DFT results

1. NiCu3V4 (space group Fmm2): r2SCAN density of states N(E) averaged over approximately E_F ± 0.4 eV 0.904 states/eV per atom
2. K4ICl3 (space group Pm-3m): LAK ΔE_f -2.13 eV per atom
3. Ba2SiO4 (space group P2_1/m), (010) slab, 5.7 Å thin film: PBEsol specific surface energy 0.53 J m⁻²
4. In3AgAuPdY3 (space group P3), neutral indium-on-yttrium antisite defect (In_Y), relative to the pure elements, supercell of 27 atoms: HSE06 (remark: doubtful: it includes the strain energy of another functional's geometry) defect formation energy 1.84 eV
5. CaPt2ZnSi (space group P4/nmm), neutral Zn vacancy, 30-atom cell, from the pure elements: r2SCAN defect formation energy 1.40 eV
6. In2Ir2Sr (space group I4/mmm), aluminum replacing indium (Al_In), 1 out of 10: HSE06 substitution energy -0.70 eV
7. BiTl2ScSe4 (space group P2/m), neutral vacant bismuth site (Vac_Bi), simulation box of 32 atoms: r2SCAN average nearest-neighbor outward relaxation at the defect site 0.062 Å, greatest distance moved by any host atom 0.346 Å
8. Rb2TiBrCl5 (space group I4mm): PET-OMat-S+D3(BJ) (machine-learned potential) ΔE_f -2.05 eV per atom
9. Cu2MgO3 (space group Pmmn), phosphorus replacing magnesium (P_Mg), 1 out of 8: r2SCAN density of states N(E) averaged over approximately E_F ± 0.4 eV 0.428 states/eV per atom
10. USiSe (space group I4/mmm), neutral Si vacancy, 30-atom cell: PBEsol average nearest-neighbor outward relaxation at the defect site 0.054 Å, greatest distance moved by any host atom 0.092 Å
11. BaO3 (space group Aea2): MN15-L directionally averaged hole effective mass (harmonic mean) 2.369 m_0
12. HfScP2 (space group I4_1/amd), (110) slab, 9.2 Å thin film: HISS WF 3.71 eV